{"compound": "Mo(110), with half a layer of O in threefold hollows (2×1)", "system": "surface Mo atom (bonded to H, O and 10 Mo, and to N of the adsorbate; 1.1 Å below the adsorbate-free surface's top heavy atom) beside the adsorbed product of the step NH3 → NH2* + H* (NH3 dissociates at a bond to H), coverage 0.89 per nm²", "method": "RPBE ΔSCF on r²SCAN+rVV10 geometries", "remark": "the product may have lower forms", "binding energy of the Mo 3d5/2 photoemission line (zero at the Fermi level, calibrated using one measured line) [eV]": 228.17, "XPS chemical shift of Mo 3d5/2 from the substrate component [eV]": 0.28}